First-principles data

| compound | space group | case | functional | remark | result |
|---|---|---|---|---|---|
| single chromium adatom on the silicon (100)-(2×1) surface with one chlorine atom bonded to every dimer atom | - | - | r2SCAN+rVV10 | the adatom is metastable, as it's lower once it enters or rearranges the surface; may depend on the cell and k-mesh | minimum adatom–Cl distance in the ground-state adsorption geometry 2.75 angstrom; adsorption height at the most stable site, measured from the clean surface's topmost atom -1.21 angstrom; QTAIM (Bader) charge at the minimum-energy site 0.93 e; Hirshfeld spin moment (absolute value) of the adsorbed atom at its global-minimum adsorption site 4.36 μB |
| dissociation of adsorbed SiH2F into adsorbed SiHF and adsorbed H on the Si-terminated (021) surface of ZrSi2 (c < a < b setting) | - | - | optB88-vdW//rev-vdW-DF2 | not checked against measurements | reaction energy for separately adsorbed reactants and products -0.20 eV |
| TiB2 | P6/mmm | Sn migration by the interstitial mechanism | RPBE on r2SCAN geometries | not checked against measurements | relative energy of the true interstitial configuration, referenced to the most stable configuration with the atom on a host site 2.54 eV |
| hafnon (HfSiO4) | - | silicon–yttrium complex (Si_Hf–Y_Hf), charge -2, spin 1/2, about C1 symmetry, nucleus: O with 1 Si at 1.59 Å and 1 Hf at 2.08 Å, 2.72 Å from the atom with the most spin | DFT-HSE06 | - | smallest-magnitude principal value of the ¹⁷O hyperfine tensor -58.4 MHz; ¹⁷O A-tensor eigenvalue of intermediate magnitude -58.4 MHz; oxygen-17 hyperfine interaction tensor eigenvalue farthest from zero -74.2 MHz; core spin-polarisation contribution to A_iso(¹⁷O) 3.18 MHz |
| H3O⁺-promoted hydrolysis in water of the Al-O bond in Al(OH)2(H2O)-OSi(OH)3, a cluster model of aluminum silicate | - | reactants plus 3 explicit H2O, etchant conc. 1 M, hydrolysis route | DLPNO-CCSD(T)/CBS//B3LYP-D4 plus ωB97M-V/SMD solvation | this method missed its lab check; the metal has fewer neighbors than in many solids, so may react far more easily than its film; the metal may hold too few waters; ωB97M-V's barriers on metals are below measured ones; forms with a further bridge, which can be much lower, were left out | activation free energy at 25 °C (largest rise from the reactants or any earlier minimum) 49.2 kJ/mol; log10 k (Eyring, per bond, k in s⁻¹, 25 °C, 1 M etchant) 4.2 |
| bare ZrN(100) | - | ordered monolayer of the amine C4H11N (R-NH2 → RNH2*, R = butyl), 4.77 molecules per nm², 1 per cell | rev-vdW-DF2 | - | number of gauche torsions along the tails, Ng 0 per cell; mean count of surface attachment bonds 1 per molecule; N(molecule)–Zr(surface) bond length 2.45 angstrom |
| amorphous In-Ga-Zn oxide (In:Ga:Zn = 2:1:3) | - | O atom (bonded to 3 In and 1 Ga; 3.41 Å from the defect) at an O vacancy (charge +2; the missing O was bonded to 2 In and 1 Zn; nearest metals Zn at 2.4 Å, Zn at 2.6 Å, In at 2.7 Å, In at 3.0 Å and In at 3.1 Å) | HSE06 on r2SCAN geometries | such values missed their lab check; a learned potential made the glass | ¹⁷O quadrupole coupling constant (C_Q) 2.08 MHz |
| fluorite CaF2 | - | substitutional yttrium impurity at the calcium site (Y_Ca), N↑ − N↓ equivalent to 1 μB at q = 0 and 0 μB at q = -1, higher-lying local minimum at q = -1 | DD-r2SCAN | one charge is never the lowest (negative U) | (0/-) charge transition level above the VBM 12.17 eV; (0/-) charge transition level below the CBM 0.59 eV |
| β-Si3N4(0001) (6.0 NH2/nm², 6.0 NH/nm²) | - | C atom (in C9H24N3Zr; bonded to 3 H and N; one of 3 alike) of the adsorbed product of the step N-H* + Zr(NEtMe)4 → N-Zr(NEtMe)3* + HNEtMe, coverage = 0.67/nm2 | r2SCAN ΔSCF on r2SCAN+rVV10 geometries | its lab check passed, but had no case like this; the product may have lower forms | C 1s binding energy (referenced to the vacuum level of the adsorbate-free surface, calibrated to one measured line) 289.18 eV |
| AlN | - | germanium–scandium complex (Ge_Al–Sc_Al), ground-state structure at each charge state q | DFT-r2SCAN | not checked against measurements | relaxation volume in charge state -1 with the Fermi level at the valence band maximum 14.8 Å³; Ω_rel for q = -1 with EF at the conduction-band minimum 8.0 Å³; dΔE_f/dε for (001) in-plane biaxial strain (positive in tension), q = -1, εF = 0 at the VBM -346 meV/%; rate of change of the formation energy with uniaxial-stress tensile strain along [100], q = -1, Fermi energy at the valence band edge, lowest value over orientations -137 meV/%; maximum strain derivative of the defect formation energy over orientations, uniaxial tension along [100], charge state -1, Fermi level at the VBM -117 meV/% |
| the gas-phase protolysis InCp + PH3 → In(PH2) + CpH | - | - | r2SCAN-D4//ωB97X-D3(BJ) | the same calculation in ωB97M-V missed its lab check on activation energies; the saddle lies below the separated products | enthalpy of activation at 298 K (singlet pathway, from separated reactants) 106.8 kJ/mol |
| amorphous InGaZnO_x (In/Ga/Zn molar ratio 5/1/3) | - | O atom (bonded to 3 In and 1 Zn at 2.04 to 2.21 Å), quenched, defect-free, sample ID 5 | HSE06 on r2SCAN geometries | such values missed their lab check; a learned potential made the glass | ¹⁷O quadrupole coupling constant (C_Q) 2.26 MHz |
| (100)-oriented Si0.5Ge0.5 with a 2×1 surface whose dimer atoms each carry one Cl | - | etch step (*Si)GeCl3 → *SiCl + GeCl2(g) (GeCl2 leaving; once the site has reacted with 2 Cl2), at the Ge that starts bonded to Cl at 2.18, Cl at 2.18, Cl at 2.20, Cl at 2.77 and Si at 2.53 Å, whose 2.18 Å bond breaks, whose 2.53 Å bond breaks, 1.22 nm² cell | HSE06-D3(BJ)//r2SCAN+rVV10 with a ωB97M-V cluster correction | r2SCAN+rVV10 missed its lab check on barriers; a lower path may exist; includes the strain of a crowded layer; may include the relief of strain in an etched pit; one random arrangement of the alloy; other bonds change too | backward barrier from the surface-bound products 1.14 eV |
| cleavage of the Al–P bond by HBr in water for the AlCl2(H2O)-PH2 cluster model of AlP | - | 3 extra explicit H2O, [preassociated etchant] = 1 M, via initial coordination of the entering group to the metal | ωB97M-V/SMD//B3LYP-D4 | this method missed its lab check; the metal has fewer neighbors than in many solids, so may react far more easily than its film; the metal may hold too few waters; ωB97M-V's barriers on metals are below measured ones | activation free energy at 25 °C (largest rise from the reactants or any earlier minimum) 45.1 kJ/mol; log10 k (Eyring, per bond, k in s⁻¹, 25 °C, 1 M preassociated etchant) 4.9 |
| argutite (GeO2) | - | substitutional nickel impurity at the germanium site (Ni_Ge), total magnetization (μB): 1 for q = -1, 2 for q = -2 | HISS + one-dimensional multiphonon theory with HSE06 coupling | from an extrapolated curve; other routes probably dominate; such values missed their lab check badly, and real capture can be far faster | direct multiphonon hole capture cross-section at room temperature, charge state -2 2.4e-23 cm² |
| AlNi | No. 221 | scandium diffusion by exchange with a vacancy, substitutional on the Ni site, paired with V_Ni | RPBE on r2SCAN geometries | the same calculation in r2SCAN missed its lab check; an upper bound | Q at fixed vacancy concentration 2.27 eV |